We ran r²SCAN on Ti3V2B6 (Cmmm) and found that its real part of the dielectric constant at a wavelength of 633 nm is 7.0 and its imaginary dielectric function ε<sub>2</sub>(633 nm) is 20.
We ran r2SCAN+rVV10 on Rb2GeSe3 (C2/m) and found that its density of states effective mass for electrons is 1.1 mₑ, its effective density of states at the conduction band edge at 300 K is 2.9e+19 cm^-3, its ΔE to next CB is 0.74 eV, its m<sub>h</sub> is 2.0 mₑ, its hole DOS mass m<sub>dh</sub> is 2.1 mₑ and its effective density of states at the valence band edge at 300 K is 7.5e+19 cm^-3.
When MoNiAu<sub>2</sub> (P4mm, no. 99) is calculated with r²SCAN, the 4d-projected local density of states at the Fermi level per eV per molybdenum atom is 1.26, the 3d-projected local density of states at the Fermi level per eV per nickel atom is 0.70 and the 5d-projected local density of states at the Fermi level per eV per gold atom is 0.16.
We ran r2SCAN+rVV10 on CaGa<sub>4</sub>Se<sub>7</sub> (Pmn2<sub>1</sub>, no. 31) and found that its formation enthalpy is -0.92 eV per atom.
We ran r²SCAN on Sc<sub>2</sub>Rh<sub>3</sub>Zn<sub>2</sub> (C2/m, no. 12) and found that its avg. Bader charge (Sc) is 1.58 e, its avg. Bader charge (Rh) is -1.10 e and its avg. Bader charge (Zn) is 0.08 e.
We ran HSE on BiIrO<sub>4</sub> (P2<sub>1</sub>/c, no. 14) and found that its hole effective mass along the heaviest direction is 1.9 mₑ, its hole DOS mass m<sub>dh</sub> is 2.4 mₑ and its effective density of states at the valence band edge at 300 K is 9.3e+19 cm^-3.
We ran r2SCAN shifted to the HSE06 gap on LiTiCoSi (F-43m, no. 216) and found that its direct absorption coefficient at 589 nm is 0.00 per μm and its limiting efficiency of a 0.5-micrometre-thick solar cell based on the direct absorption spectrum is 11.2 %.
When Ni<sub>2</sub>InGa (P4/mmm, no. 123) is calculated with r²SCAN, the 3d orbital population per Ni atom (occupied states) is 9.0, the E<sub>F</sub>-referenced center of mass of the occupied Ni 3d partial DOS is -1.93 eV, the 5s orbital population per In atom (occupied states) is 1.0, the E<sub>F</sub>-referenced center of mass of the occupied In 5s partial DOS is -6.89 eV, the 5p orbital population per In atom (occupied states) is 2.3 and the E<sub>F</sub>-referenced center of mass of the occupied In 5p partial DOS is -4.33 eV.